First-principles data

| Compound | Symmetry | System | Method | Remark | Result |
|---|---|---|---|---|---|
| SiCl(NCO) + Cl⁻ channel of DEA to gaseous SiCl₂(NCO) | - | - | PBE0-D3(BJ)//ωB97X-D3(BJ) | not checked against measurements | thermochemical threshold Eth(0 K) -0.48 eV |
| IrF5 adsorbed on Al/Ir-terminated IrAl(110) | - | - | optB88-vdW//rev-vdW-DF2 | the same calculation in rev-vdW-DF2 missed its lab check on binding energies; some starts fell apart, so it may be short-lived | adsorption free energy in the harmonic approximation at 200 °C and 10 Pa -4.79 eV; adsorption free energy in the harmonic approximation at 300 °C and 10 Pa -4.49 eV; adsorption free energy in the harmonic approximation at 400 °C and 10 Pa -4.18 eV |
| the reaction Ti(NH2)Br2* + H* → Ti(NH2)Br* + HBr* on N/Ti-terminated TiN(100) | - | - | harmonic transition-state theory on optB88-vdW//rev-vdW-DF2 | the same calculation in rev-vdW-DF2 missed its lab check on barriers; the saddle is only one stage's, and another may be higher; freeing the products takes more than this barrier; DFT didn't follow the whole path; a reactant or product has no intact minimum | log10 of the forward reaction rate per site in s⁻¹ at unit coverages and 200 °C -8.5; log10 of the forward reaction rate per site in s⁻¹ at unit coverages and 300 °C -4.8; log10 of the forward reaction rate per site in s⁻¹ at unit coverages and 400 °C -2.1 |
| an extra Ru atom in hydrogenated amorphous silicon, with 10% H | - | charge -1, mean over cells' lowest sites | r2SCAN | this method missed its lab check; a learned potential made the glass; an electronic state is unsure | shortest Ru–X distance (X = any atom) 2.04 Å |
| gaseous IrO(acac) | - | acac: acetylacetonate | ωB97X-D3(BJ) | - | permanent dipole moment 6.42 D |
| β-Si₃N₄ | - | Vac_Si center, overall spin moment 0 μB when the defect charge is -2, 1 μB when it is -3 | r2SCAN | a lower electronic state was found; one vibration describes it poorly; such values missed their lab check | dimensionless Huang–Rhys coupling constant S for the defect relaxing in charge state -2 from its charge -3 geometry 16; ħω_eff, charge state q = -2, along the -2/-3 configuration coordinate 86 meV; dimensionless Huang–Rhys coupling constant S for the defect relaxing in charge state -3 from its charge -2 geometry 90; ħω_eff, charge state q = -3, along the -2/-3 configuration coordinate 33 meV |
| gaseous LaCl2I⁺ | - | doublet, cation of: dichloroiodolanthanum | ωB97X-D3(BJ) | - | La Hirshfeld charge 1.12 e; min. signed Hirshfeld charge on one Cl atom -0.21 e; most positive Hirshfeld charge on a single Cl atom -0.14 e; I Hirshfeld charge 0.23 e; spin population (Hirshfeld) of the lanthanum atom 0.01; lowest Hirshfeld spin population (Nα − Nβ) on one Cl atom 0.00 |
| polar orthorhombic (Pca21) ZrO2 with S on 6.25% of the anion sites | - | stress-free, Zr32O60S4 cell | LDA | - | direction-averaged clamped-strain static permittivity 28.0; static dielectric constant for E ∥ a (long axis), clamped cell 23.3; static dielectric constant along b at fixed strain 27.9; static dielectric constant along the polar c axis at fixed strain 32.9 |
| aqueous cleavage of the Si-O bond of Si(CH2Cl)(OH)2-OSiH3 (a cluster model of a low-k film or a silane's monolayer) by water (helped by H3PO4) | - | 1 M etchant, 3 more waters treated explicitly, associative channel | r2SCAN-D4/SMD//B3LYP-D4 | this method missed its lab check | ΔG(separated reactants → reactant complex) at 25 °C 7.9 kJ/mol; ΔG of the adduct intermediate with respect to the separate reactants at 25 °C 75.0 kJ/mol; free energy of the product complex with respect to the isolated reactants at 25 °C 24.9 kJ/mol |
| conversion of [TiOF(OH)₃]²⁻ and HF to [TiOF₂(OH)₂]²⁻ and H₂O in the aqueous phase | - | - | ωB97M-V/SMD//B3LYP-D4 with 12 explicit outer waters | not checked against measurements, and ωB97M-V/SMD's mean absolute error on binding constants is 1.8 log units | log10 equilibrium constant (25 °C) 8.9; standard molar Gibbs energy of reaction at 25 °C -50.8 kJ/mol |
| SnHf | P2₁3 | structure optimized with r2SCAN | LAK + Boltzmann transport with a constant mean free path | not checked against measurements; the lattice has imaginary phonons at 295 K in one or more functionals | orbital contribution to the transverse MR ratio (3-axis avg., B·λ = 100 T·nm) 0.94 %; orbital contribution to the transverse MR ratio (3-axis avg., B·λ = 1000 T·nm) 36 %; longitudinal orbital magnetoresistance Δρ/ρ at Bℓ = 100 T nm, averaged over three axes 0.59 %; longitudinal orbital magnetoresistance Δρ/ρ at Bℓ = 1000 T nm, averaged over three axes 18 % |
| H atom elimination from WHCl₃ upon gas-phase electron capture to leave the WCl₃⁻ anion | - | - | r2SCAN-D4//ωB97X-D3(BJ) | not checked against measurements | thermochemical threshold Eth(0 K) 1.14 eV |